Simulation summary

SevenNet-l3i5+D3(BJ) (machine-learned potential) gives MoSSe (P-6m2, no. 187) (+1% uniaxial strain along [0001], other dimensions held) an elastic strain energy of 0.309 meV atom⁻¹ and a stress along the uniaxial loading direction (positive for tension) of 0.507 GPa.
PBEsol gives ordered Ge0.25Si0.75O2 (Cmmm, no. 65) (+3% biaxial strain in the (001) plane) (remark: doubtful) an elastic strain energy of 18.57 meV atom⁻¹.